Calculated properties

Calculations on KPbTbBr₆ (P3̄1c) with r²SCAN+rVV10 yield a minimum Tb–Br interatomic distance of 2.81 Å, a minimum Pb–Br interatomic distance of 3.02 Å and a minimum K–Br interatomic distance of 3.24 Å. With DFT-r2SCAN, we obtain for VCoNiPt (Pmmm) an ε_2^inter(3 eV) of 20 and an ε_2^inter(5 eV) of 6.1.